Calculated properties

c-boron nitride, Al_i defect, q = +3 by DFT-r2SCAN -> distance from Al to N (the nearest N) 1.73 Å, stretching force constant between Al and N (the nearest N) 24.9 eV/Å², distance from Al to N (the 2nd to 4th nearest N) 1.76 Å, stretching force constant between Al and N (the 2nd to 4th nearest N) 21.1 eV/Å²